First-principles data

Q: What does EAM (force field) give for TiTa6W5 (No. 71)?
A: The frequency of the lowest Γ-point optical mode (negative values denote imaginary frequencies) is 74.46 cm⁻¹.

Task: estimate the GGA-PBEsol result for CuAl2Se3I (No. 8).
Answer: frequency of the lowest Γ-point optical mode (negative values denote imaginary frequencies) 37.18 cm⁻¹

Task: estimate the SevenNet-l3i5 (machine-learned potential) result for Hf4Zr3Ti (Pmn21).
Answer: frequency of the lowest Γ-point optical mode (negative values denote imaginary frequencies) 40.46 cm⁻¹

Q: What does GGA-PBEsol give for Mg6Bi2N (No. 225)?
A: The frequency of the lowest Γ-point optical mode (negative values denote imaginary frequencies) is 69.98 cm⁻¹.

Q: What does MACE-MPA-0 (machine-learned potential) give for MnRh2Sb (No. 139)?
A: The frequency of the lowest Γ-point optical mode (negative values denote imaginary frequencies) is 91.11 cm⁻¹.

Task: estimate the PET-MAD-S 1.6 (machine-learned potential) result for BSi2As (I-42d).
Answer: frequency of the lowest Γ-point optical mode (negative values denote imaginary frequencies) 156.3 cm⁻¹

Task: estimate the SevenNet-l3i5 (machine-learned potential) result for K2MgGeS4 (No. 5).
Answer: frequency of the lowest Γ-point optical mode (negative values denote imaginary frequencies) 57.70 cm⁻¹

Task: estimate the GGA-PBEsol result for InSnBi (No. 156).
Answer: frequency of the lowest Γ-point optical mode (negative values denote imaginary frequencies) 16.25 cm⁻¹

Task: estimate the PET-MAD-S 1.6 (machine-learned potential) result for SrMgAg2Zn2 (No. 164).
Answer: frequency of the lowest Γ-point optical mode (negative values denote imaginary frequencies) 59.72 cm⁻¹

Task: estimate the GGA-PBEsol result for Pd8CuGe2 (Immm).
Answer: frequency of the lowest Γ-point optical mode (negative values denote imaginary frequencies) 84.24 cm⁻¹

Q: What does GGA-PBEsol give for Ir5CoAl4 (No. 123)?
A: The frequency of the lowest Γ-point optical mode (negative values denote imaginary frequencies) is 65.62 cm⁻¹.

Q: What does GGA-PBEsol give for BaLaPd2Ga2 (P-3m1)?
A: The frequency of the lowest Γ-point optical mode (negative values denote imaginary frequencies) is 59.13 cm⁻¹.

Task: estimate the SevenNet-l3i5 (machine-learned potential) result for CdHg4SSe4 (No. 44).
Answer: frequency of the lowest Γ-point optical mode (negative values denote imaginary frequencies) 19.64 cm⁻¹

Q: What does PET-OMat-S (machine-learned potential) give for Pt2AgB (No. 11)?
A: The frequency of the lowest Γ-point optical mode (negative values denote imaginary frequencies) is 55.80 cm⁻¹.

Task: estimate the SevenNet-l3i5+D3(BJ) (machine-learned potential) result for CdSbI (No. 11) (remark: doubtful: it relaxed to a cell whose proportions differ from the given one's by over 8%).
Answer: frequency of the lowest Γ-point optical mode (negative values denote imaginary frequencies) 25.75 cm⁻¹

Task: estimate the MACE-MPA-0 (machine-learned potential) result for Pt2NiCu3 (No. 141).
Answer: frequency of the lowest Γ-point optical mode (negative values denote imaginary frequencies) 63.80 cm⁻¹